DFT results

Q: What does PBE give for tetragonal KLi2BN2 (space group I4/mmm)?
A: The theoretical electronic band gap is 3.1 eV.

Task: estimate the r2SCAN+D4 result for monoclinic PtOF2 (space group C2/m).
Answer: crystallographic density Dx 8.51 g/cc, energy above the lowest-energy combination of other phases 94 meV/atom and total DOS at the Fermi energy 0.44 per eV per atom

Task: estimate the r2SCAN result for rhombohedral TlMo6Se6S2 (space group R-3).
Answer: E_form -0.7 eV atom⁻¹

Q: What does HSEsol give for orthorhombic SrCuScTe3 (space group Cmcm)?
A: The magnetization M is 0.0 μB per atom.

Q: What does r2SCAN+rVV10 give for rhombohedral Cr2H3(NH2)3 (space group R3m)?
A: The E_form is -0.3 eV atom⁻¹.

Task: estimate the r2SCAN+rVV10 result for hexagonal BaSb (space group P6_3/mmc).
Answer: magnetization M 0.0 μB per atom

Q: What does r2SCAN+D4 give for rhombohedral NSO3F3 (space group R3)?
A: The magnetization M is 0.0 μB per atom.

Q: What does r2SCAN+U give for hexagonal cesium manganese fluoride (space group P6_3/mmc)?
A: The magnetization M is 0.0 μB per atom.

Q: What does r2SCAN+rVV10 give for monoclinic NaCu2VSe4 (space group P2) (nonmagnetic calculation)?
A: The E_form is -0.7 eV atom⁻¹.

Task: estimate the r2SCAN result for Na2VS2F (space group P-3m1).
Answer: E_form -1.8 eV atom⁻¹

Task: estimate the PBEsol+DMFT at 600 K with a fixed double counting, paramagnetic result for cubic Mn5Co8Ge3 (space group Pm-3m) (double counting: fixed, kelvin: 600).
Answer: DMFT spectral gap in the paramagnetic state 0.0 eV, largest screened local moment along one axis from paramagnetic DMFT 3.5 μ_B and largest equal-time local moment along one axis in DMFT 3.68 μ_B

Task: estimate the r2SCAN result for orthorhombic zirconium molybdate.
Answer: crystallographic density Dx 3.42 g/cc, energy above the lowest-energy combination of other phases 8 meV/atom and E_coh 6.13 eV atom⁻¹
In experiments on ZrMo2O8 (monoclinic, C2/c), the density is 4.771 g/cm³ (powder, X-ray density, X-ray diffraction).

Q: What does G₀W₀@HSE06 give for cubic Na2PdH6 (space group Fm-3m) (start: HSE06)?
A: The lowest direct HSE06+G0W0 bandgap is 6.30 eV and the Eg^dir − Eg (HSE06+G0W0) is 0.85 eV.

Task: estimate the r2SCAN0 result for Na5Zr2F13 (space group C2/m).
Answer: magnetization M 0.0 μB per atom

Q: What does r2SCANh give for orthorhombic silver sulfide (Ag2S) (space group P2_12_12_1)?
A: The magnetization M is 0.0 μB per atom.

Q: What does r2SCAN give for CaFeO3 (space group R-3c)?
A: The E_form is -2.3 eV atom⁻¹.

Task: estimate the TASK result for monoclinic lithium tetrafluoroborate (LiBF4) (space group Cc).
Answer: theoretical TASK lowest direct band gap minus fundamental band gap 0.01 eV

Q: What does PBE give for rhombohedral Ce2Pd6Zn11 (space group R-3m)?
A: The volume per atom is 17 Å^3/atom.

Q: What does r2SCAN+D4 give for hexagonal copper(I) bromide (CuBr) (space group P6_3/mmc)?
A: The E_form is -0.2 eV atom⁻¹.
Experimentally, CuBr (A) has a formation enthalpy of -25 kcal/mol (298 K).

Q: What does r2SCAN+rVV10 give for KSi2O4I (space group P21/m)?
A: The E_form is -2.7 eV atom⁻¹.

Task: estimate the r2SCAN+U result for rhombohedral LaMn6O12 (space group R-3).
Answer: E_form -2.1 eV atom⁻¹

Q: What does r2SCAN+D4 give for monoclinic Hg2AuSe2F (space group C2)?
A: The volume per atom is 25 Å^3/atom.

Q: What does r2SCAN give for orthorhombic K2NaScSb2 (space group Ibam)?
A: The volume per atom is 35 Å^3/atom.

Q: What does r2SCAN give for cubic CsRuBr6 (space group F-43m)?
A: The magnetization M is 0.0 μB per atom.